Calculated properties

GaAlN2 [P3m1] by MS2 -> energy relative to the R3m phase -11.11 meV/atom
AlTe [R-3m, rhombohedral], initial space group C2/m by r2SCAN+rVV10 -> energy relative to the R3m phase 2.01 meV/atom
AlSe [R-3m] by r2SCAN+D3(BJ) -> energy relative to the R3m phase 5.44 meV/atom
MgZnS2 [P-4m2, tetragonal] by CAM-B3LYP (remark: doubtful: it includes the strain energy of another functional's geometry) -> energy relative to the R3m phase 3.71 meV/atom